First-principles data

the gas-phase reaction Ru(cymene)(tmm) → Ru(cymene) + tmm, cymene: p-cymene, tmm: trimethylenemethane | PBE0-D3(BJ) (remark: not checked against measurements; a species has a lower, rearranged form) | enthalpy of reaction at 298 K 472.7 kJ mol⁻¹ | ΔS_reaction (T = 298 K, P = 1 bar) 219 J/(mol K)
gas-phase reaction GeMe3(NEt2) → GeMe3(NHEt) + C2H4 | r²SCAN-D4//PBE0-D3(BJ) (remark: not checked against measurements) | enthalpy of reaction at 298 K 75.7 kJ mol⁻¹
gas-phase reaction PH2(tBu) + NH3 → PH2(NH2) + isobutane | r²SCAN-D4//PBE0-D3(BJ) (remark: not checked against measurements) | enthalpy of reaction at 298 K 2.2 kJ mol⁻¹
the gas-phase reaction Ir(C2H4)2Cp → Ir(C2H4)Cp + C2H4 | CCSD(T)//PBE0-D3(BJ) (remark: not checked against measurements) | enthalpy of reaction at 298 K 205.6 kJ mol⁻¹
gas-phase ligand exchange Mo(CH2CHCH2)Cp(CO)2 + AlCl3 → MoCpCl(CO)2 + Al(CH2CHCH2)Cl2 | PBE0-D3(BJ)//ωB97X-D3(BJ) (remark: not checked against measurements) | ΔH_rxn at 298 K 156.6 kJ mol⁻¹
gas-phase reaction CH3C(CH2)NCH2 → CH3CCH + CH2NH | CCSD(T)//PBE0-D3(BJ) (remark: not checked against measurements) | enthalpy of reaction at 298 K 139.6 kJ mol⁻¹
gas-phase reaction RuO3 → RuO + O2 | rev-vdW-DF2//PBE0-D3(BJ) (remark: not checked against measurements; spin-orbit coupling is treated only roughly) | enthalpy of reaction at 298 K 540.0 kJ mol⁻¹
gas-phase reaction Ru(acac)3 + NH3 → Ru(NH2)(acac)2 + Hacac, acac: acetylacetonato | r²SCAN-D4//PBE0-D3(BJ) (remark: not checked against measurements) | enthalpy of reaction at 298 K 137.0 kJ mol⁻¹
the gas-phase reaction SeH(OEt) → SeH2 + MeCHO | ωB97M-V//PBE0-D3(BJ) (remark: not checked against measurements) | enthalpy of reaction at 298 K -41.4 kJ mol⁻¹ | reaction Gibbs energy, ΔrG, at T = 298 K and p = 1 bar -87 kJ mol⁻¹ | reaction Gibbs energy, ΔrG, at T = 500 K and p = 1 bar -118 kJ mol⁻¹ | reaction Gibbs energy, ΔrG, at T = 700 K and p = 1 bar -149 kJ mol⁻¹
gas-phase reaction Cu(hfac)2 → Cu(hfac)(CF3) + CF3C(O)CHCO, hfac: hexafluoroacetylacetonate | PBE0-D3(BJ) (remark: not checked against measurements) | enthalpy of reaction at 298 K 248.7 kJ mol⁻¹ | ΔS_reaction (T = 298 K, P = 1 bar) 238 J/(mol K)
ligand-exchange pathway from WCl5 + Si2H6 to WHCl4 + SiH3SiH2Cl in the gas phase | r²SCAN-D4//ωB97X-D3(BJ) (remark: not checked against measurements; strong spin-orbit coupling is left out) | ΔH_rxn at 298 K 7.7 kJ mol⁻¹
the gas-phase reaction CH3Br → CH3 + Br | r²SCAN+rVV10//PBE0-D3(BJ) | enthalpy of reaction at 298 K 278.9 kJ mol⁻¹
gas-phase reaction TaF5 → TaF4 + F | RPBE//PBE0-D3(BJ) | enthalpy of reaction at 298 K 560.5 kJ mol⁻¹
gas-phase reaction Al(C2H5)2Br → AlH(C2H5)Br + C2H4 | optB88-vdW//PBE0-D3(BJ) (remark: the same calculation in ωB97M-V missed its lab check) | enthalpy of reaction at 298 K 114.9 kJ mol⁻¹
the gas-phase reaction HN(CH3)2 + Si(OH)3(Si(OH)3) → SiH(OH)3 + Si(OH)3(N(CH3)2), second reactant: a molecular model of an oxygen vacancy, which is an Si-Si bond; surface modeled: silica | PBE0-D3(BJ)//ωB97X-D3(BJ) (remark: not checked against measurements) | ΔH_rxn at 298 K -80.7 kJ mol⁻¹
gas-phase reaction Sc(OEt)3 → ScH(OEt)2 + MeCHO | ωB97M(2)//PBE0-D3(BJ) (remark: not checked against measurements) | enthalpy of reaction at 298 K 242.2 kJ mol⁻¹
gas-phase abstraction Ru(CH2CHCHCH2)(PhEt) + H → Ru(cyclo[C(CHCH3)CHCHCHCHCH])(CH2CHCHCH2) + H2, PhEt: ethylbenzene | r²SCAN-D4//ωB97X-D3(BJ) (remark: the same calculation in ωB97M-V missed its lab check on transition metals' reaction enthalpies) | ΔH_rxn at 298 K -79.4 kJ mol⁻¹
gas-phase reaction MoO2 → MoO + O | CCSD(T)//PBE0-D3(BJ) (remark: not checked against measurements; a large T1 diagnostic) | enthalpy of reaction at 298 K 625.9 kJ mol⁻¹
the gas-phase reaction GaBr3 + H2O → GaBr2(OH) + HBr | PBE0-D3(BJ) (remark: not checked against measurements) | enthalpy of reaction at 298 K 67.0 kJ mol⁻¹ | entropy of reaction, ΔS_rxn (T = 298 K, P = 1 bar) 11 J/(mol K)
gas-phase ligand exchange Pt(acac)2 + BH3 → PtH(acac) + BH2OC(CH3)(CHC(CH3)(O)), acac: acetylacetonate | PW6B95-D3(BJ)//ωB97X-D3(BJ) (remark: not checked against measurements) | ΔH_rxn at 298 K -21.1 kJ mol⁻¹
gas-phase reaction Hf(CH3)2Cp2 + HOSiH2OSiH2OH → Hf(OSiH2OSiH2OH)(CH3)Cp2 + CH4, second reactant: a molecular model of a pair of neighbouring silanols; surface modeled: silica | ωB97M-V//ωB97X-D3(BJ) (remark: not checked against measurements) | ΔH_rxn at 298 K -205.3 kJ mol⁻¹ | ΔrG(100 °C, 1 bar) -180.7 kJ mol⁻¹ | ΔrG(200 °C, 1 bar) -172.9 kJ mol⁻¹ | ΔrG(300 °C, 1 bar) -164.9 kJ mol⁻¹ | ΔrG(400 °C, 1 bar) -156.6 kJ mol⁻¹
the gas-phase reaction PhEt → cyclo[C(CH2)CHCHCHCHCH] + CH3, PhEt: ethylbenzene | PBE0-D3(BJ) | enthalpy of reaction at 298 K 315.6 kJ mol⁻¹ | ΔS_reaction (T = 298 K, P = 1 bar) 158 J/(mol K)
gas-phase reaction cyclo[CH2CH2CH2CH2CHCH] → chd + H2, chd: 1,3-cyclohexadiene | PBE0-D3(BJ) (remark: not checked against measurements) | enthalpy of reaction at 298 K 126.4 kJ mol⁻¹ | ΔS_reaction (T = 298 K, P = 1 bar) 124 J/(mol K)
gas-phase reaction CH3CH(CH3)NC(CH3)NC(CH3)CH3 → CH3C(CH3)NC(CH3)NH + CH3CHCH2 | ωB97M(2)//PBE0-D3(BJ) (remark: not checked against measurements) | enthalpy of reaction at 298 K 85.6 kJ mol⁻¹